Computed values

1. BiSbTe3 (space group R3m), sheet, 2 layers: PBE+D3(BJ) (remark: doubtful) IP 4.76 eV